Simulation summary

Within r2SCAN, Ca<sub>2</sub>Al<sub>3</sub>GaTe<sub>8</sub> [C2, No. 5] is found to have an average volume per atom of 34.6 A^3/atom.
Within PBEsol, In<sub>3</sub>Al<sub>5</sub>PAs<sub>7</sub> [R3m, No. 160] is found to have a harmonic mean of the directional hole effective masses of 0.179 m_e.